r²SCAN run on O₃ZnZr (R-3c) finished: mean net atomic charge of Zn from Bader analysis = 1.31 e, mean net atomic charge of Zr from Bader analysis = 2.71 e, mean net atomic charge of O from Bader analysis = -1.34 e
r2SCAN+U run on AuO₆V₂ (P-1) finished: Au spin moment magnitude (with SOC) = 0.35 μ_B
HSE06 run on Yb(CO3)(OH) (P212121) finished: calculated minimum direct band gap = 4.49 eV
r²SCAN run on Ba3Cu (P4/mmm) finished: hyperbolic spectral bandwidth Δ(ħω) = 0.00 eV, mean interband ε″ (800–2500 nm) = 22